First-principles data

When an antipolar o-HfO₂ (010) film (Pbca, freestanding, 6 cation layers thick) (indexed on a 10.0 × 5.2 × 5.0 Å cell, with 2 HF taken up on each face per 50 Å² cell) is calculated with r2SCAN+rVV10 (remark: not checked against measurements; sensitive to the arrangement of H; the k-mesh can miss a band edge), the EA (bulk band edge, mean of both faces) is 2.94 eV.

When a polar o-phase (Pca21) Hf₀.₅Zr₀.₅O₂ (111) film with 4 layers of metal ions and vacuum on both sides (polar axis c, Hf and Zr in alternate planes, with 4 H2O taken up on each face and 1 × (H⁺ taken off on the positive face and H⁺ added on the negative face) per 45 Å² cell) is calculated with r2SCAN+rVV10 (remark: not checked against measurements; some molecules are loosely bound and turn easily; sensitive to the arrangement of H; the k-mesh can miss a band edge), the electron affinity (EA) based on the bulk conduction band edge, on the face with positive polarisation charge is 1.72 eV.